r2SCAN+SOC gives SrCu4As2 (R-3m) (remark: The undoped crystal's own electrons and holes change the coefficient by 10 μV/K or more up to 10²¹ per cm³ at 300 K, up to 10²¹ at 600 K and up to 10²¹ at 900 K, and the second set's often at heavier doping and lower temperature too. Those values, of which some even have their sign reversed, hang on the overlap, and on giving electrons and holes the same relaxation time. r2SCAN can close a real gap. HSE06 gives these bands no gap) a ni at 300 K of 1.3e+21 cm⁻³, a ni at 600 K of 1.4e+21 cm⁻³ and a ni at 900 K of 1.5e+21 cm⁻³.